DFT results

CoLaPt3Rh (Imma) | PBEsol (remark: not the ground state) | bulk modulus 182 GPa
BaZnBiH (P3m1) | r²SCAN | volume 24.8 Å³/atom
CGe10SiSn4 (P1), biaxial ε∥ = -0.75%, (001) plane | GFN1-xTB (tight binding) | energy relative to the unstrained cell 0.690 meV/atom | mean in-plane stress, positive in tension -0.515 GPa
CaGeCl4 (C2/m) | rSCAN (remark: doubtful: it includes the strain energy of another functional's geometry) | formation energy -1.76 eV/atom
Be3Cd4S6Se (R3m) | r²SCAN | hole mass (harmonic mean over directions) 0.590 m_e
KNb2O6Y (I-42m) | PBEsol | density of states within about 0.2 eV of the Fermi level 0.376 states/eV per atom
C14H8Hg2I4S6 (P-1), biaxial ε∥ = +0.75%, (001) plane | r2SCANh | calculated smallest direct gap 2.730 eV
Ga3Mg2Ru2 (C2/m) | PET-OMat-S (machine-learned potential) | formation energy -0.22 eV/atom
Al3HfNiPt2Zr2 (Cm) | SevenNet-l3i5 (machine-learned potential) | elastic Debye temperature 200.2 K
TiMnPdCd (Pmmm), +1.5% biaxial strain in the (010) plane, other dimensions held | r²SCAN (remark: doubtful) | calculated band gap 0.00 eV
CoY3Zn2 (P4/mmm), pressure: 3 GPa | optPBE-vdW | volume 20.7 Å³/atom
Ir2MnTa (P4/mmm), FM configuration | PBEsol | volume 14.1 Å³/atom
α-MoTe2, biaxially strained by +1.5% in the (11-20) plane, cell otherwise fixed | HISS (remark: doubtful) | hole mass (harmonic mean over directions) 1.103 m_e
Hf2OZr2 (P4/mmm) | PBEsol | density of states within about 0.2 eV of the Fermi level 0.723 states/eV per atom | shear modulus (Hill average) 75.11 GPa | Young's modulus (Hill average) 191.7 GPa | elastic constant C11 224.6 GPa | elastic constant C12 97.46 GPa | elastic constant C13 105.5 GPa
CdHg3Mg4S2Se6 (Cm), +2% uniaxial strain along [010], other dimensions held | HSE06 | mean distance to the nearest neighbour 2.578 Å | shortest distance from S to its first shell of neighbours 2.463 Å | longest distance from S to its first shell of neighbours 2.611 Å
Ga2In2PSb3 (P4mm) | rMGGAC | calculated band gap 0.00 eV
AgBi2SnTe4 (P2/m) | r²SCAN | volume 31.2 Å³/atom
stannite CdCu2S4Sn | TPSS (remark: doubtful: it includes the strain energy of another functional's geometry) | formation energy -0.36 eV/atom
BaCaAl4O8 (Pm), -1.5% biaxial strain in the (100) plane | r²SCAN | calculated band gap 4.87 eV
As8B2Ga5In (R3m) | PBEsol | volume 21.0 Å³/atom
BeBr6GeKNa (R3) | PBEsol | hole mass (harmonic mean over directions) 2.621 m_e
C6H4N2O (P21/c), pressure: 0.5 GPa | r2SCAN+D4 (remark: doubtful) | hole mass (harmonic mean over directions) 3.923 m_e
BaSrCd2 (R3m) | SOGGA | density of states within about 0.2 eV of the Fermi level 0.869 states/eV per atom | mean Fermi velocity 3.133 10⁵ m/s
Al5Cu4Rh (C2/m), biaxial ε∥ = +4.5%, (010) plane | r2SCAN+rVV10 | density of states within about 0.2 eV of the Fermi level 0.277 states/eV per atom | energy relative to the unstrained cell 42.28 meV/atom | mean in-plane stress, positive in tension 9.556 GPa
CoRu5W2 (Amm2) | LDA (remark: doubtful: the average over energy may be far from the value at the Fermi level itself, and can even change the other way) | density of states within about 0.2 eV of the Fermi level 0.873 states/eV per atom
O6SnTa2 (C2/m), biaxial ε∥ = -0.8%, (001) plane | r²SCAN | longest distance from Sn to its first shell of neighbours 2.491 Å | strain normal to the (001) plane 0.789 %
PPbPt5 (P4/mmm) | PBEsol | bulk modulus 201 GPa
Ag5Pt2 (I4/mmm) | PBEsol | lowest optical phonon at the zone centre (negative if imaginary) 45.49 cm⁻¹
Li4MnPd5 (P4/mmm) | MS-B86bl (remark: not the ground state) | magnetic moment 0.47 μB/atom
Ca2H4Pd (I4/mmm) | LDA | elastic Debye temperature 443.0 K
F12Na2OsRu (C2) | PBEsol (remark: doubtful: the run may have ended in a false, metastable or unconverged electronic or spin state) | formation energy -1.96 eV/atom
B6CNa (Amm2), biaxial ε∥ = +3%, (001) plane | HSE06 | volume 8.4 Å³/atom